Within r2SCAN meta-GGA, gallium metaphosphate (GaP3O9) [Cc, monoclinic] is found to have an elastic stiffness constant C11 of 148 GPa, an elastic stiffness constant C12 of 47.9 GPa, an elastic stiffness constant C13 of 23.8 GPa, an elastic stiffness constant C22 of 158 GPa, an elastic stiffness constant C23 of 42.1 GPa and an elastic stiffness constant C33 of 113 GPa.
Sc2MgRh4In [P4/mmm] was studied in r2SCAN meta-GGA, where its elastic stiffness constant C11 equals 250 GPa, its elastic stiffness constant C12 equals 98.9 GPa, its elastic stiffness constant C13 equals 107 GPa, its elastic stiffness constant C33 equals 246 GPa, its elastic stiffness constant C44 equals 75.1 GPa and its elastic stiffness constant C66 equals 68.8 GPa.
Y5Al3 [I4/mcm, tetragonal] was studied in r2SCAN meta-GGA, where its ε2 at 3 eV excluding the intraband (Drude) term equals 10 and its ε2 at 5 eV excluding the intraband (Drude) term equals 5.7.
Within r2SCAN meta-GGA, Cu3Ti4O12 [Im-3, cubic] is found to have a d(log moment)/d(log volume) of 0.38 and a B of 230 GPa.
Within r2SCAN meta-GGA, Y3NiAl3Si2 [P-62m] is found to have an electron occupation of the 3p subshell per silicon atom of 3.0 and an occupied Si 3p band center relative to the Fermi level of -2.99 eV.
KRhO2 [R-3m, rhombohedral] was studied in r2SCAN meta-GGA, where its electric field gradient Vzz at K equals -5.20 ×10²¹ V/m², its K quadrupolar asymmetry parameter ηQ equals 0.00, its K quadrupolar coupling magnitude equals 7.59 MHz, its highest-frequency K NQR line equals 3.79 MHz, its electric field gradient Vzz at Rh equals -1.74 ×10²¹ V/m² and its Rh quadrupolar asymmetry parameter ηQ equals 0.00.
GdCI [C2/m, monoclinic] was studied in r2SCAN+rVV10, where its magnetic moment equals 0.00 Bohr magnetons per atom.
La2Sc3Sn4 [P21/c] was studied in r2SCAN meta-GGA, where its resistivity × MFP, worst axis equals 62.2 ×10⁻¹⁶ Ω m².
Within r2SCAN meta-GGA, Gd2Ni2Cu [Immm, orthorhombic] is found to have a resistivity × MFP, worst axis of 17.5 ×10⁻¹⁶ Ω m² and a degree of spin polarization of the current of -11 %.
Within r2SCAN meta-GGA, Zr4TiZn3 [P4/mmm, tetragonal] is found to have a DOS at the Fermi level of 0.65 per eV per atom.
Within r2SCAN+rVV10, Y6IrSb2 [P-62m, hexagonal] is found to have a d(log moment)/d(log volume) of 0.23 and a B of 71.5 GPa.
Ti9InGa2 [P4/mmm, tetragonal] was studied in r2SCAN meta-GGA, where its electron occupation of the 4s subshell per gallium atom equals 1.2, its occupied Ga 4s band center relative to the Fermi level equals -7.04 eV, its electron occupation of the 4p subshell per gallium atom equals 2.7 and its occupied Ga 4p band center relative to the Fermi level equals -2.61 eV.
Within r2SCAN+U, ZnNiAlO4 [C2/c] is found to have an effective mass mn* for electrons 4° away from the a axis of 1.0 m_0, an electron effective mass along b of 1.1 m_0 and an electron effective mass in a direction tilted 4 degrees from the perpendicular to the ab plane of 1.2 m_0.
Within r2SCAN+rVV10, SrInSnBi [Pmmm, orthorhombic] is found to have an average Bader volume per Sr atom of 19.3 Å^3, an average Bader volume per In atom of 29.0 Å^3, an average Bader volume per Sn atom of 32.7 Å^3 and an average Bader volume per Bi atom of 36.2 Å^3.
Ti2Mn4Ga3 [C2/m] was studied in r2SCAN meta-GGA, where its d(log moment)/d(log volume) equals 0.97 and its B equals 90.5 GPa.
Sc5Zr5Sn6 [Amm2, orthorhombic] was studied in r2SCAN meta-GGA, where its computed band gap equals 0.00 eV.
Within r2SCAN meta-GGA, Sr2Pt2Ge [C2/c, monoclinic] is found to have an electron occupation of the 5d subshell per platinum atom of 9.2, an occupied Pt 5d band center relative to the Fermi level of -3.37 eV, an electron occupation of the 4s subshell per germanium atom of 1.7, an occupied Ge 4s band center relative to the Fermi level of -8.72 eV, an electron occupation of the 4p subshell per germanium atom of 3.3 and an occupied Ge 4p band center relative to the Fermi level of -3.15 eV.
Within r2SCAN meta-GGA, SrRhGa3 [P6_3/mmc, hexagonal] is found to have a cell volume per atom of 19.9 Å³/atom.
KBiCuBr6 [C2, monoclinic] was studied in r2SCAN+rVV10 shifted to the HSE06 gap, where its refractive index at 589 nm for light polarized at 35° to a equals 1.86, its index of refraction at 589 nm for light polarized 40° from the c-axis equals 2.22 and its b-axis refractive index at 589 nm equals 2.37.
YPt3P [I4mm, tetragonal] was studied in r2SCAN meta-GGA, where its L* equals 73, its CIE a* equals 11, its color parameter b* equals -5 and its chroma in the CIE L*a*b* colour space equals 12.
Zn2I3Br [Pmm2, orthorhombic] was studied in r2SCAN+rVV10, where its cell volume per atom equals 33.8 Å³/atom.
Cu3CrF8 [C2, monoclinic] was studied in r2SCAN+U, where its Drude plasma frequency equals 0.71 eV, its root-mean-square Fermi velocity equals 1.22 ×10⁵ m/s, its resistivity–mean free path product (ρλ) equals 134 ×10⁻¹⁶ Ω m², its minimum unscreened plasma frequency equals 0.01 eV, its ħω_p (max) equals 1.00 eV and its resistivity × MFP along the best axis equals 70.5 ×10⁻¹⁶ Ω m².
CaYInCl6 [P-31c, trigonal] was studied in r2SCAN+rVV10, where its NN Y–Cl separation equals 2.64 angstrom, its NN Ca–Cl separation equals 2.73 angstrom and its NN In–Cl separation equals 3.14 angstrom.
Within r2SCAN+rVV10 shifted to the HSE06 gap, CoVS3 [P21/m] is found to have a refractive index extrapolated to infinite wavelength of 4.13, an ε∞ of 17.1, a refractive index at 589 nm of 4.43, a birefringence Δn at long wavelengths of 0.789, a Δn(589 nm) of 0.898 and a direct-transition absorption onset at α = 1 × 10⁴ cm⁻¹ of 1.45 eV.